Computed values

LAK on r2SCAN geometries predicts that a Zn atom (neighbours O at 1.93, 1.96, 2.02 and 2.07 Å; nearest metal Zn at 3.00 Å; 3.52 Å from the defect) at interstitial H (charge +1; as a hydroxyl; nearest metals Zn at 2.4 Å, Ga at 2.4 Å, In at 2.4 Å, In at 2.5 Å and Zn at 2.6 Å) in amorphous In-Ga-Zn oxide (In:Ga:Zn = 5:1:3) (remark: such values missed their lab check; a learned potential made the glass; the sign means little, as η is near 1) has a ⁶⁷Zn NMR quadrupolar coupling parameter C_Q of -26.1 MHz and an asymmetry η_Q of the quadrupole coupling tensor of 0.91.
PBE0-D3(BJ)//ωB97X-D3(BJ) predicts that the gas-phase abstraction Ir(EtCp)(CO)2 + O → Ir(cyclo[C(CH2CH2)CHCHCHCH])(CO)2 + OH (remark: the same calculation in ωB97M-V missed its lab check on transition metals' reaction enthalpies) has an enthalpy of reaction at 298 K of -13.3 kJ mol⁻¹.
r²SCAN gives Y substituting for Mo in amorphous Mo2C (mean over sites) (remark: not checked against measurements; a learned potential made the glass; only 1 site gave a value; sites were chosen for an easy hop of the host's atom) an impurity–vacancy binding energy with a neighboring V_Mo (positive values mean attraction) of 0.86 eV, an activation barrier for a jump into an adjacent vacant Mo site of 0.56 eV and an activation energy offset from molybdenum self-diffusion by vacancy hopping (migration energy difference minus vacancy binding energy) of -1.05 eV.
RPBE predicts that Σ3 (112)[1-10] symmetric tilt grain-boundary diffusion of the substitutional W–vacancy pair, vacancy on Al sites, in CsCl-type IrAl (remark: not checked against measurements; may depend on the cell's width; not relaxed in its magnetic state) has a segregation energy of the defect from the IrAl lattice interior (negative = trapped at the boundary) of -0.68 eV.
ωB97M-V/SMD//B3LYP-D4 gives the second transition state in the aqueous cleavage of the B-O bond of B(OH)2-OSi(OH)3 (a cluster model of borosilicate glass) by HF (no further explicit waters, etchant at 1 mol/L, associative path; at this point: H transfer) a Wiberg bond order between the central B and the leaving O of 0.68, an IAO charge on the central B atom of 0.95 e and a leaving O atom charge (IAO) of -0.93 e.
optB88-vdW//rev-vdW-DF2 gives Ru(CO)5 on Al-terminated RuAl(100) with 6.2 preadsorbed CO per nm² (1.61 nm² cell) (remark: the same calculation in rev-vdW-DF2 missed its lab check on clean surfaces) an E_ads (negative if bound) of -2.25 eV and a shift in adsorption energy vs. the clean surface (positive if weaker) of -0.10 eV.
ωB97M-V/SMD//B3LYP-D4 predicts that the TS of Zr–O bond cleavage by OH⁻ in water, for the Zr(OH)F2–OZr(OH)3 cluster model of ZrO2 (3 further explicit waters, etchant at 1 mol/L, hydrolysis; at this point: Zr-O breaks) has a Wiberg bond order between the central Zr and the leaving O of 0.07, an IAO charge on the central Zr atom of 1.85 e and a leaving O atom charge (IAO) of -0.88 e.
r²SCAN gives a Ga atom (bonded to 5 O; to 4 O without the defect; 3.36 Å from the defect) at an O vacancy with one H 3.6 Å away (charge -1; as H on metal; the missing O was bonded to 1 In and 2 Ga; the metals nearest to the vacant site are In at 1.5 Å, Ga at 1.7 Å, In at 2.5 Å, Ga at 3.0 Å and Ga at 3.3 Å) in a-InGaO (In:Ga = 1:2) (remark: such values missed their lab check; a learned potential made the glass; metals trap two of the electrons, and in HSE06 such forms are almost never as stable as charge +1) a ⁷¹Ga quadrupolar coupling constant C_Q of -17.8 MHz and an asymmetry η_Q of the quadrupole coupling tensor of 0.77.
r²SCAN predicts that a Zn atom (bonded to 3 O; to 4 O without the defect; 1.74 Å from the defect) at an O vacancy (charge 0; the missing O was bonded to 1 Ga and 2 Zn; nearest metals Zn at 1.3 Å, Ga at 1.6 Å, Zn at 1.7 Å, Zn at 3.4 Å and Ga at 3.5 Å) in a-GaZnO (Ga:Zn = 1:2) (remark: such values missed their lab check; a learned potential made the glass) has a ⁶⁷Zn NMR quadrupolar coupling parameter C_Q of -9.5 MHz and an asymmetry η_Q of the quadrupole coupling tensor of 0.36.
r2SCAN+rVV10 predicts that a T-phase (P4mm) PbTiO3 (001) layer between two grounded Pt (001) contacts (17 cation planes thick, ending in PbO, fcc Pt strained to fit the film, abrupt single-domain model, with Ba in place of all the outermost cations at its top interface, polarized toward the top interface, planes counted from the interface that the polarization points away from) (remark: not checked against measurements) has an out-of-plane polar cation–anion displacement δ_z in cation plane 13 of 0.34 Å, an out-of-plane polar cation–anion displacement δ_z in cation plane 14 of 0.26 Å, an out-of-plane polar cation–anion displacement δ_z in cation plane 15 of 0.35 Å, an out-of-plane polar cation–anion displacement δ_z in cation plane 16 of 0.24 Å and an out-of-plane polar cation–anion displacement δ_z in cation plane 17 of 0.50 Å.
r²SCAN predicts that an Au substitutional on Ti in rutile O2Ti (P4_2/mnm, #136) (net spin 0 μB at charge -1 and 1 μB at charge -2) (remark: depends on the cell's size; a lower state was found; such energies were too low in their lab check) has an E_opt (vertical), electron photoionization to the conduction band from charge -2 of 1.47 eV.
HSE predicts that a pair made of a Ti substitutional on Al and a Sc substitutional on Al in aluminum nitride (AlN) (charge 0, spin 1/2, about Cs symmetry, nucleus: Sc with 4 N at 2.03 to 2.09 Å, part of the defect, 3.12 Å from the atom with the most spin) has a site spin magnetisation (Voronoi-cell integration) of 0.030 electrons, an integrated p spin density inside the atomic PAW sphere of 0.002 electrons and an integrated d spin density inside the atomic PAW sphere of 0.026 electrons.
r2SCAN+rVV10 predicts that polar orthorhombic (Pca21) ZrO2 with Sr on 6.25% of the cation sites and compensating vacancies on 3.12% of the O sites (clamped to the polar phase's (001) plane at -2% biaxial strain, in its own lowest orientation, one quasi-random Zr30Sr2O62 cell) (remark: not checked against measurements) has a computed E_g (counting any defect levels) of 3.99 eV.
rev-vdW-DF2 predicts that HCN adsorbed on the Pt(111) surface (remark: this method missed its lab check on binding energies) has a ΔG_ads (harmonic approximation, 200 °C, 10 Pa) of 0.09 eV, a ΔG_ads (harmonic approximation, 300 °C, 10 Pa) of 0.33 eV and a ΔG_ads (harmonic approximation, 400 °C, 10 Pa) of 0.58 eV.
r2SCAN+rVV10 gives the band of the antisymmetric deformation of CH3 bonded to C (2 modes per cell) at the reacting site after the step O-H* + Ru(EtCp)2 → O-Ru(EtCp)* + EtCpH on hydroxylated α-Al2O3(0001) with a bridging OH density of 15.3 nm⁻² (1.4 nm² cell) (remark: such values missed their lab check in r2SCAN+rVV10; the product may have lower forms) an intensity-weighted band center in the harmonic approximation of 1499 1/cm and a harmonic freq. (deuterated, H → D) of 1079 1/cm.
DD-PBE0 on HSE06 geometries predicts that a pair made of a P substitutional on C and a Cl substitutional on C in 4H-CSi (P6_3mc, #186) (4H polytype, charge -1, spin 1/2, on the hexagonal site of C and the quasi-cubic site of C, about C1 symmetry, nucleus: Cl with 2 Si at 2.13 to 2.38 Å, part of the defect, 2.38 Å from the atom with the most spin) (remark: probably depends on the cell's size) has a C_Q(³⁵Cl) of -22.1 MHz and a site spin magnetisation (Voronoi-cell integration) of 0.021 electrons.
PBEsol on r2SCAN geometries predicts that a Mg interstitial defect in titanium aluminum carbide (Ti2AlC) (P6_3/mmc, #194) (remark: not checked against measurements; it pushes an atom of Al off its site) has a solution energy of Mg relative to bulk Mg of 1.96 eV.
transition-state theory on r2SCAN+rVV10 predicts that a single Ge adatom on the Ir(100) surface (remark: this method missed its lab check on barriers; the prefactor is assumed, and may be tenfold off) has a per-path rate constant for adatom exchange with a surface atom at 25 °C of 3.6e-13 s⁻¹, a per-path rate constant for adatom exchange with a surface atom at 100 °C of 3.9e-08 s⁻¹, a per-path rate constant for adatom exchange with a surface atom at 250 °C of 0.022 s⁻¹ and a per-path rate constant for adatom exchange with a surface atom at 400 °C of 33 s⁻¹.
r2SCAN+rVV10//rev-vdW-DF2 predicts that the reaction cyclo[C(CH3)(SiH3)CHCHCHCH]* → (MeCp)* + SiH3* on Si-terminated HfSi(210) (axes b < c < a) (remark: not checked against measurements) has a ΔE_rxn (species adsorbed separately) of -0.79 eV.
RPBE on rescaled PBEsol geometries gives an unsupported 1-nm-thick nanosheet with (111) faces, made of Ni (Fm-3m, #225) (5 atomic layers) a maximum magnetic moment per atomic site of 0.68 Bohr magnetons, a lowest signed atom-resolved magnetic moment (positive along the largest moment) of 0.66 Bohr magnetons and a net total of the atom-resolved magnetic moments (5-atom cell) of 3.38 Bohr magnetons.
r2SCAN+rVV10 on rescaled rev-vdW-DF2 geometries gives inward diffusion of O on Mo/Si-terminated MoSi2 (110) (tetragonal) (the most weakly bound atom of an adsorbed layer of 9.3 O atoms/nm² (5 per cell), with the others left on the surface, from its most stable site on the surface to that up to 2.15 Å deep) (remark: not checked against measurements; a whole plane shifted sideways, so it may depend on the slab's size; the highest saddle may be that of a move along the surface; the saddle leads to a state with a displaced host atom; the saddle leads to a state with another adatom moved) an overall barrier height excluding zero-point energy of 1.13 eV.
PW6B95-D3(BJ)//ωB97X-D3(BJ) predicts that the vapor-phase abstraction reaction of Zn(C2H5)2 with oxygen atoms producing Zn(C2H4)(C2H5) and OH has an enthalpy of reaction at 298 K of -44.3 kJ mol⁻¹.
harmonic transition-state theory on r2SCAN+rVV10//rev-vdW-DF2 gives the reaction Ni(CH3CH(CH3)NC(CH3)NC(CH3)CH3)(iPr-amd)* → Ni(iPr-amd)* + CH3CH(CH3)NC(CH3)NC(CH3)CH3* on Al-terminated Ni2Al3(10-11) (iPr-amd: N,N'-diisopropylacetamidinate) (remark: the same calculation in rev-vdW-DF2 missed its lab check on barriers; the saddle has no imaginary mode on a rigid slab) a base-10 logarithm of the forward reaction rate constant in s⁻¹ at 200 °C of 7.0, a base-10 logarithm of the forward reaction rate constant in s⁻¹ at 300 °C of 8.0, a base-10 logarithm of the forward reaction rate constant in s⁻¹ at 400 °C of 8.7 and a log10 of the reverse reaction rate per site in s⁻¹ at unit coverages and 300 °C of -4.7.
r²SCAN predicts that C diffusing interstitially in ruthenium oxide (RuO2) (P4_2/mnm, #136) (at the highest saddle for diffusion in three dimensions, C next to 2 O) (remark: run without spin, though r2SCAN would give the crystal moments) has an energy ħω of the lower of the two C modes transverse to the diffusion path (frozen lattice) of 118 meV and an energy ħω of the higher of the two C modes transverse to the diffusion path (frozen lattice) of 146 meV.
DD-PBE0 on HSE06 geometries gives Nb on Zr's site next to Sc on Zr's site in monoclinic ZrO2 (P21/c) (charge -1, spin 1/2, about C1 symmetry, nucleus: Nb with 7 O at 1.96 to 2.31 Å, part of the defect and with the most spin) (remark: not checked against measurements) a ⁹³Nb quadrupolar coupling constant (C_Q) of 121 MHz.
HISS predicts that a pair made of an O interstitial defect and a N substitutional in Si (net spin 1 μB at charge 0 and 0 μB at charge -1) (remark: such values missed their lab check) has a lattice relaxation energy in charge state 0, starting from the relaxed structure of charge state -1 of 0.30 eV, a HR factor, q = 0, starting at the q = -1 geometry of 13, an effective vibrational quantum ħΩ at charge 0 along the generalized coordinate Q between charge states 0 and -1 of 24 meV, a lattice relaxation energy in charge state -1, starting from the relaxed structure of charge state 0 of 0.21 eV, a HR factor, q = -1, starting at the q = 0 geometry of 9.5 and an effective vibrational quantum ħΩ at charge -1 along the generalized coordinate Q between charge states 0 and -1 of 22 meV.
harmonic transition-state theory on RPBE//rev-vdW-DF2 gives SiH2I2(ads) → SiH2I(ads) + I(ads) on tetragonal WSi2(112) (Si termination, I precoverage 5.6 nm⁻²) (1.24 nm² cell) (remark: the surface itself rearranges; the layer rearranges into a higher form than its reference, and a lower one may exist; an adsorbed state may be short-lived; the layer has a lower arrangement that the search missed; may include a further rebuilding of the surface) a log10 of the reverse reaction rate per site in s⁻¹ at unit coverages and 300 °C of 5.6.
transition-state theory on r2SCAN+rVV10 gives a single platinum adatom on ruthenium (0001) subjected to 1.5% in-plane biaxial compression (remark: not checked against measurements) a per-path rate constant for hopping in the lowest-barrier direction at 25 °C of 1.4e+08 s⁻¹, a per-path rate constant for hopping in the lowest-barrier direction at 100 °C of 9e+08 s⁻¹, a per-path rate constant for hopping in the lowest-barrier direction at 250 °C of 7.8e+09 s⁻¹ and a per-path rate constant for hopping in the lowest-barrier direction at 400 °C of 2.6e+10 s⁻¹.
r2SCAN+rVV10 predicts that the reaction AlCl3(g) + NH2* → NH(AlCl2)* + HCl(g) (exchange with a surface group; the two bonds swap partners) at a surface In atom on otherwise adsorbate-free InN(10-10) surface (a neighbouring N bears H, 1.61 nm² cell) (remark: the surface rearranged as it relaxed) has a zero-point vibrational energy (ZPVE) correction to the adsorption energy of the reactant before it reacts of 0.03 eV.
r2SCAN+rVV10//rev-vdW-DF2 predicts that AlBr2(ads) → AlBr(ads) + Br(ads) on Al-terminated D023-ZrAl3(110) (remark: the same calculation in rev-vdW-DF2 missed its lab check) has a forward barrier E_a,fwd, referenced to the adsorbed reactant of 0.26 eV.
rev-vdW-DF2 predicts that MoI4(ads) → MoI3(ads) + I(ads) on Mo3Si(110) (Si termination, Si precoverage 8.9 nm⁻²) (1.35 nm² cell) (remark: this method missed its lab check on clean surfaces' barriers) has a forward barrier E_a,fwd, referenced to the adsorbed reactant of 0.13 eV, an apparent activation energy relative to the gas-phase reactant of -2.73 eV and a ΔΔE_TS (covered − clean, each vs. gas phase) of 1.05 eV.
rev-vdW-DF2 gives the band of the Si-O stretch of OH bonded to Si (one mode per cell) at the reacting site after the step Zr-O-H* + Hf(NMe2)4 → Zr-O-Hf(NMe2)3* + HNMe2 (earlier: ZrCl4 binds at O-H and loses Cl as HCl, then H2O replaces the grafted group's Cl with OH, releasing HCl (three times)) on α-cristobalite SiO2(101) slab bearing 4.9 single silanols (≡Si-OH) per square nanometer of surface (1.6 nm² cell) (remark: such values missed their lab check in r2SCAN+rVV10; the product may have lower forms) a harmonic frequency of 963 1/cm.